Simulation summary

1. single Al adatom at a B-type step on Al(111) with 50% Ni in the edge row, at every other site: transition-state theory on r2SCAN+rVV10 (remark: this method missed its lab check on barriers; the adatom is metastable, as it's lower once it enters or rearranges the surface; a lower route may have been missed; probably depends on the cell's size; the clean slab's structure differs between functionals; the added element's arrangement is assumed) rate constant k(25 °C) per path for descent of the step by the exchange mechanism 2.4e+09 s⁻¹, rate constant k(100 °C) per path for descent of the step by the exchange mechanism 1e+10 s⁻¹, rate constant k(250 °C) per path for descent of the step by the exchange mechanism 5.5e+10 s⁻¹, rate constant k(400 °C) per path for descent of the step by the exchange mechanism 1.4e+11 s⁻¹
2. one Fe adatom at the A step of Pt(111), the step with a square microfacet: transition-state theory on PBEsol (remark: the same calculation in r2SCAN+rVV10 missed its lab check on barriers; the prefactor is assumed, and may be tenfold off) rate constant k(25 °C) per path for descent of the step by the exchange mechanism 1.6e+06 s⁻¹, rate constant k(100 °C) per path for descent of the step by the exchange mechanism 3e+07 s⁻¹, rate constant k(250 °C) per path for descent of the step by the exchange mechanism 8.3e+08 s⁻¹, rate constant k(400 °C) per path for descent of the step by the exchange mechanism 5.3e+09 s⁻¹
3. individual Mo adatom at the Pd(111) B-step with triangular microfacets: transition-state theory on r2SCAN+rVV10 with PBEsol's prefactor (remark: this method missed its lab check on barriers; the adatom is metastable, as it's lower once it enters or rearranges the surface; functionals disagree on its spin; the slab's magnetism may be an artefact; the prefactor is assumed, and may be tenfold off; only a scale, as the barrier is under 3 kT) rate constant k(25 °C) per path for descent of the step by the exchange mechanism 4.2e+12 s⁻¹, rate constant k(100 °C) per path for descent of the step by the exchange mechanism 4.3e+12 s⁻¹, rate constant k(250 °C) per path for descent of the step by the exchange mechanism 4.3e+12 s⁻¹, rate constant k(400 °C) per path for descent of the step by the exchange mechanism 4.4e+12 s⁻¹